First-principles data

Task: estimate the DFT (r2SCAN) result for Ga substituting for Zn (site 1 of 3) in YbZn11 (I41/amd) (1 in 22).
Answer: energy of substitution 0.25 eV

Q: What does DFT (PBEsol) give for the Pt$_{\mathrm{Fe}}$ defect in cubic Fe$_2$Al$_3$Si (No. 227) (substituted fraction x = 1/8)?
A: The energy of substitution is -0.48 eV.

Q: What does DFT (r2SCAN) give for the Lu$_{\mathrm{Sc}}$ defect in tetragonal Sc$_2$HfIn (No. 123) (substituted fraction x = 1/16)?
A: The energy of substitution is 0.13 eV.

Q: What does OFR2 give for the Re$_{\mathrm{Ti}}$ defect in Heusler TiCu$_2$Al (substituted fraction x = 1/8) (remark: doubtful: it includes the strain energy of another functional's geometry)?
A: The energy of substitution is 2.65 eV.